DFT results

r2SCAN meta-GGA gives the recoil ejection of Si from the surface of Si(111), with one CH3 on each top Si atom (kick along the outward normal to the Si atom, which has 4 Si-Si bonds to the surface and lies 3.09 Å below the highest atom, 1.15 nm² cell at 0 K) a mean length of its Si-Si bonds to the surface (before the kick) of 2.36 Å.